Calculated properties

L10 AuCu (P4/mmm, #123) (+1.5% biaxial (001) strain at constant perpendicular cell length) was studied in PET-OMat-S (machine-learned potential), where its energy relative to the unstrained structure equals 5.630 meV atom⁻¹ and its average in-plane normal stress (+ tensile, − compressive) equals 3.878 GPa.